formula & symmetry & case & functional & remark & result \\
\hline
trigonal Pd$_{2}$SnSe$_{3}$ & #147 & He$_\text{i}^{×}$ defect, 36-atom supercell, elemental reference states & r²SCAN+D3(BJ)-ATM & - & E$_{form}$ 0.88 eV \\
hexagonal Ta$_{4}$Rh$_{3}$ & #191 & N$_\text{i}^{×}$ defect, 28 atoms per supercell & HSE06 & doubtful: the average over energy may be far from the value at the Fermi level itself, and can even change the other way & density of states within about 0.4 eV of the Fermi energy 0.484 states/eV per atom \\
hexagonal Zr$_{5}$Sb$_{3}$As & #193 & Pb$_\text{Sb}$ defect, 1/12 substitution & optPBE-vdW & - & density of states within about 0.4 eV of the Fermi energy 0.566 states/eV per atom \\
monoclinic BaMnAs$_{2}$O$_{8}$ & #12 & (110)-oriented surface, slab thickness = 8.9 Å & r²SCAN+rVV10 & not the ground state & largest local magnetic moment (spin contribution) 2.249 μB \\
tetragonal La$_{8}$Sb$_{5}$Te & #82 & V$_\text{La}^{×}$ defect (site 1 of 2), 28 atoms per supercell & LDA & - & density of states within about 0.4 eV of the Fermi energy 0.933 states/eV per atom \\
hexagonal Ta$_{3}$V$_{3}$SiGe$_{2}$ & #189 & - & r²SCAN & - & ρ 10.62 g cm⁻³; mean nearest-neighbour distance 2.540 Å; lattice parameter a 6.755 Å; lattice constant c 3.438 Å; average nearest-neighbor distance around Ge (CN = 6) 2.628 Å; average nearest-neighbor distance around Si (CN = 6) 2.416 Å \\
tetragonal MoNi$_{2}$Si$_{2}$ & #127 & (100)-oriented surface, slab thickness = 13.4 Å & r²SCAN & - & mean nearest-neighbour distance 2.374 Å; slab thickness between the outermost nuclei 12.17 Å; minimum distance between any two atoms 2.256 Å \\
trigonal YAlSi$_{2}$ & #164 & - & PBEsol & - & lowest zone-centre optic mode frequency (negative when imaginary) 98.13 cm^-1 \\